Computed values

- gas-phase dissociative electron attachment e⁻ + P(tBu)Cl2 → P(tBu)Cl⁻ + Cl: ωB97M-V//ωB97X-D3(BJ) (remark: not checked against measurements) thermochemical threshold energy at 0 K 2.25 eV
- tungsten disilicide [I4/mmm], point defect Nᵢ: LAK + defect scattering theory (remark: not checked against measurements; only the initial slope, as a whole at.% may add far less) residual resistivity in the dilute limit (averaged over directions) 97.8 μΩ cm per at.%
- reactant complex of the gas-phase abstraction Ni(EtCp)2 + H → Ni(cyclo[C(CH2CH2)CHCHCHCH])(EtCp) + H2, spin multiplicity 2: ωB97X-D3(BJ) C-H distance (bond that the reaction breaks) 1.10 Å, C-H Mayer bond order (bond that the reaction breaks) 0.96, H-H distance (bond that the reaction forms) 2.80 Å, H-H Mayer bond order (bond that the reaction forms) 0.00
- bond scission in adsorbed SiH₂F₂ yielding SiHF₂* + H* on the Ni/Si termination of NiSi(010) (Miller indices for b < a < c): optB88-vdW//rev-vdW-DF2 (remark: not checked against measurements) reaction energy (each species adsorbed separately) -0.51 eV
- amorphous MoO3 with 4.1 OH per nm² (a model of molybdenum's native oxide), reaction Ru(acac)2(CO)2 → Ru(acac)2(CO)* + CO (Ru(acac)2(CO)2 = bis(acetylacetonato)dicarbonylruthenium), 1.46 nm² cell, gas at 10 Pa: transition-state theory on optB88-vdW//r²SCAN+rVV10 (remark: r2SCAN+rVV10 missed its lab check on sticking probabilities; an upper limit; from a constrained structure, not a true saddle; its electronic state is in doubt; one patch of a glass that a learned potential made; with estimated vibrations) log10 of the net rate per site in s⁻¹, ignoring competing reactions (150 °C) -10.0, log10 of the net rate per site in s⁻¹, ignoring competing reactions (250 °C) -8.9, log10 of the net rate per site in s⁻¹, ignoring competing reactions (350 °C) -8.2, log10 of the net rate per site in s⁻¹, ignoring competing reactions (450 °C) -7.6
- Si dangling bond (three O back bonds) near the interface of SiO₂ with the polar faces of 4H-SiC, 4.6 Å into the amorphous SiO2 from interface 1, the Si face, (0001), of 4H-SiC against SiO2, total charge 0, reaction: Si-H + HCl → Si-Cl + H2: HSE06 + transition-state theory with a kT/h prefactor (remark: one path at one site in one model; an end point may not be fully relaxed; not checked against measurements) log10 of the zero-point-corrected forward rate per second (at 125 °C) -6.6, log10 of the zero-point-corrected forward rate per second (at 400 °C) 1.6
- non-crystalline In-Zn oxide of metal composition In:Zn = 1:1, In atom (bonded to 6 O; 2.98 Å from the defect) at an O vacancy holding two H (charge 0; as two H on metals; the missing O was bonded to 2 In and 1 Zn; nearest metals Zn at 1.9 Å, In at 2.0 Å, In at 2.1 Å, In at 3.1 Å and In at 3.4 Å): r2SCAN (remark: such values missed their lab check, which had only other elements; a learned potential made the glass; includes a lasting rearrangement of the glass) quadrupole coupling C_Q of ¹¹⁵In 103 MHz, field-gradient asymmetry η 0.81
- the gas-phase dissociative electron attachment e⁻ + PhCOOH → C7H5O (SMILES O=[C]c1ccccc1) + OH⁻, parent molecule: benzoic acid: B2GP-PLYP-D3(BJ)//ωB97X-D3(BJ) (remark: not checked against measurements) thermochemical threshold energy at 0 K 2.84 eV